First-principles data

| crystal | space group | functional | remark | enthalpy of mixing ΔH_mix from the P4/nmm end members TaMoN and TaWN [meV atom⁻¹] |
|---|---|---|---|---|
| ordered TaMo0.5W0.5N | P4mm, No. 99 | LAK | doubtful: it includes the strain energy of another functional's geometry | -2.151 |
| ordered TaMo0.25W0.75N | I4mm, No. 107 | r²SCAN-L | doubtful: it includes the strain energy of another functional's geometry | -0.631 |